Calculated properties

compound; space group; theory; remark; result
SrCd2H6; P-31m; SCAN+rVV10; -; orientationally averaged effective hole mass (harmonic average) 0.470 m₀
In3GaAl2As6; Pmm2; r2SCAN meta-GGA; -; "orientationally averaged effective hole mass (harmonic average) 0.136 m₀; shear modulus (VRH average) 36.28 GPa; E_Hill 92.01 GPa; Poisson's ratio (Voigt–Reuss–Hill average) 0.268; empirical Vickers hardness estimate 5.478 GPa"
Pb3Cl3I2Br; R3; mTASK; -; orientationally averaged effective hole mass (harmonic average) 1.156 m₀
Sb2OSTe; C2/m; r²SCAN+D3(BJ); -; "orientationally averaged effective hole mass (harmonic average) 0.341 m₀; highest Γ-point phonon frequency of the simulation cell 580.9 cm⁻¹"
BaAl2S4; Ama2; r2SCAN meta-GGA; doubtful; orientationally averaged effective hole mass (harmonic average) 1.241 m₀
AgAl3P2Se2; P-4m2; DFT (PBEsol); doubtful; orientationally averaged effective hole mass (harmonic average) 0.467 m₀
YAgSe2; C2/m; DFT (PBEsol); -; "orientationally averaged effective hole mass (harmonic average) 0.324 m₀; shear modulus (VRH average) 19.93 GPa; E_Hill 52.44 GPa; highest Γ-point phonon frequency of the simulation cell 201.7 cm⁻¹; Poisson's ratio (Voigt–Reuss–Hill average) 0.316; polycrystalline longitudinal sound velocity 3.530 km/s"
GaAsSSe3; P1; DFT (PBEsol); doubtful; orientationally averaged effective hole mass (harmonic average) 0.336 m₀
LuGaCO; R-3m; r2SCAN meta-GGA; -; orientationally averaged effective hole mass (harmonic average) 0.292 m₀
MgCdHg2SeTe3; Cm; r2SCAN meta-GGA; -; "orientationally averaged effective hole mass (harmonic average) 0.171 m₀; highest Γ-point phonon frequency of the simulation cell 266.8 cm⁻¹; MgCd3SeTe3–MgHg3SeTe3 mixing energy (Cm endmembers as reference) -3.413 meV/atom"
BaSr2Ga3Sn3H3; R3; DFT (PBEsol); -; "orientationally averaged effective hole mass (harmonic average) 0.063 m₀; shear modulus (VRH average) 33.14 GPa; E_Hill 79.22 GPa; elastic constant C11 113.9 GPa; elastic constant C12 27.77 GPa"
Ag2InGaTe4; I-42m; TASK; -; orientationally averaged effective hole mass (harmonic average) 0.187 m₀
Ca3GaAsO3; P63/mmc; BLYP; -; orientationally averaged effective hole mass (harmonic average) 0.558 m₀
Cd2MgSeTe2; Imm2; DFT (PBEsol); -; "orientationally averaged effective hole mass (harmonic average) 0.230 m₀; shear modulus (VRH average) 13.84 GPa; E_Hill 37.45 GPa; Poisson's ratio (Voigt–Reuss–Hill average) 0.353; polycrystalline longitudinal sound velocity 3.450 km/s"
Li2HgSiSe4; I-4; DFT (PBEsol); doubtful; orientationally averaged effective hole mass (harmonic average) 1.040 m₀
Li3AgCl4; I-42m; PBEsol+D3(BJ); doubtful; orientationally averaged effective hole mass (harmonic average) 2.756 m₀